First-principles data

[DFT (r2SCAN)] Ag6AlGa5 [C2/m]: V/N = 17 Å³ per atom